Computed values

Compound; Symmetry; System; Method; Remark; Result
amorphous phase of In-Ga-Zn-O with 2:1:2 cation stoichiometry; -; "Ga atom (neighbours O at 1.86, 1.87 and 1.87 Å; nearest metal In at 3.04 Å; 1.59 Å from the defect) with the most spin in its sphere at an O vacancy (charge +1; the missing O was bonded to 2 Ga and 1 Zn; nearest metals Ga at 1.6 Å, Zn at 2.2 Å, Ga at 2.7 Å, Zn at 2.9 Å and Ga at 3.4 Å)"; LAK on r²SCAN geometries; "not checked against measurements; a learned potential made the glass; the isotropic part lacks core polarization; this form is never the stable one in HSE06"; "⁶⁹Ga isotropic hyperfine coupling constant 2453 MHz; smallest-magnitude principal value of the ⁶⁹Ga hyperfine tensor 2374 MHz; intermediate-magnitude principal value of the ⁶⁹Ga hyperfine tensor 2375 MHz; principal value of A(⁶⁹Ga) with the largest magnitude 2611 MHz"
dissociation of adsorbed CH3C(O)O into adsorbed CH2C(O)O and H on Mo(110); -; -; rev-vdW-DF2; this method missed its lab check; activation barrier relative to the adsorbed reactant 0.67 eV
bixbyite In2O3; -; Li_{i} defect, defects of charge +1, ignoring scattering from mobile carriers; PBEsol (partly with r²SCAN force constants) + T-matrix and Boltzmann transport; "the same calculation in r2SCAN missed its lab check on dopants that give free carriers; the defect's scattering is probably a little low"; "lattice thermal conductivity (LTC) with 1 × 10^17 defects/cm^3 at T = 300 K 12.8 W/(m K); κL at 300 K with 1 × 10¹⁸ defects/cm³ 12.8 W/(m K); lattice thermal conductivity at 300 K for a defect concentration of 1 × 10¹⁹ cm⁻³ 12.7 W/(m K); κph (T = 300 K, N_def = 1 × 10²⁰ cm⁻³) 12.0 W/(m K); 300 K lattice thermal conductivity at a defect density of 1E21 cm-3 9.25 W/(m K)"
α-Al2O3; R-3c; interstitial Mo; r²SCAN with HSE06 band edges; "a lower state may be missing; less sure for a partly filled d or f shell; an unsure finite-size correction; the host's gap may be too narrow"; "(+2/+1) double donor level above the valence band 5.22 eV; (+2/+1) double donor level below the conduction band 2.89 eV"
the aqueous cleavage of the Si-O bond of SiF3-OSiH3 (a cluster model of SiO2) by HO2⁻ (keeping its O-O bond); -; 3 further explicit waters, etchant at 1 mol/L, associative path; ωB97M-V/C-PCM//B3LYP-D4; this method missed its lab check; "ΔG(separated reactants → reactant complex) at 25 °C 27.5 kJ mol⁻¹; relative Gibbs energy of intermediate 1 (adduct, 25 °C, separated reactants = 0) -62.3 kJ mol⁻¹; Gibbs energy at 25 °C of the second transition state, where the silicon–oxygen bond forms, referenced to infinitely separated reactants -43.2 kJ mol⁻¹; ΔG of the second intermediate vs. separated reactants (adduct, 25 °C) -51.9 kJ mol⁻¹; free energy of the third transition state (3 hydrogen transfers) relative to the isolated reactants at 25 °C -18.5 kJ mol⁻¹; ΔG(separated reactants → adduct IM3) at 25 °C -56.4 kJ mol⁻¹"
cyclopentadiene adsorbed on Al/Ir-terminated IrAl(110); -; -; RPBE//rev-vdW-DF2; the same calculation in rev-vdW-DF2 missed its lab check; "surface binding energy of the adsorbate, Eb (negative if bound) -0.84 eV; E_f (vs. CH4(g), H2(g)) 5.66 eV"
InGaZnO4 in a low-density amorphous state at 5.53 g/cm³; -; "In atom (bonded to 5 O; to 6 O without the defect; 2.58 Å from the defect) at an O vacancy holding one H (charge +1; as H on metal; the missing O was bonded to 2 In, 1 Ga and 1 Zn; nearest metals Ga at 1.7 Å, Zn at 2.0 Å, In at 2.6 Å, In at 2.9 Å and Ga at 3.2 Å)"; LAK on r²SCAN geometries; "such values missed their lab check, which had only other elements; a learned potential made the glass"; nuclear quadrupole interaction constant C_Q(¹¹⁵In) 170 MHz
the aqueous cleavage of the Ge-Si bond of Ge(GeH3)(SiH3)(OH)-SiH3 (a cluster model of SiGe) by OH⁻; -; 3 further explicit waters, etchant at 1 mol/L, associative path; r²SCAN-D4/SMD//B3LYP-D4; "this method missed its lab check; no saddle was found, so a constrained structure stands in for it"; Gibbs energy of the Ge–Si cleavage transition state (TS2) at 25 °C measured from the reactants at infinite separation 82.7 kJ mol⁻¹
CH3CHCH2_ad → CH3CHCH_ad + H_ad on IrSi (011) (Si-terminated, axes b < a < c); -; -; RPBE//rev-vdW-DF2; not checked against measurements; reaction energy with each species adsorbed separately 0.18 eV
hydrogen-passivated Ge(100)-2×1 surface with one hydrogen atom on each dimer atom; -; etch step (*Ge)2(*GeH)GeH + H2O(g) → (*Ge)2(*GeH)Ge(OH) + H2(g) (H2O replacing H), 1.28 nm² supercell; HSE06-D3(BJ)//r²SCAN+rVV10 with a CCSD(T) cluster correction; not checked against measurements; "reactant adsorption energy (negative if bound) -0.21 eV; reaction energy from separated reactants to separated products 0.08 eV; final-state energy relative to the separated reactants (products still adsorbed) 0.02 eV; desorption energy of the gas-phase product 0.07 eV"
W; Im-3m, #229; freestanding 1.19-nm-diameter nanowire oriented along the [111] direction, 19 atoms per unit cell, T = 300 K, transport along the wire axis; RPBE on rescaled r²SCAN geometries; not checked against measurements; "ballistic conductance Gb 17.1 G₀; Sharvin conductance per unit cross section GSh/A 1.18 ×10¹⁵ S/m²; ballistic conductance per area normalized to the bulk value 1.37; conductivity relative to bulk at the same constant relaxation time 0.864"
CHCHCHCHCCHCHCH* dissociation into CHCHCHCHC* and CHCHCH* on the Al-terminated θ-CuAl2(001) surface; -; -; RPBE//rev-vdW-DF2; the surface itself rearranges; activation barrier relative to the adsorbed reactant 1.33 eV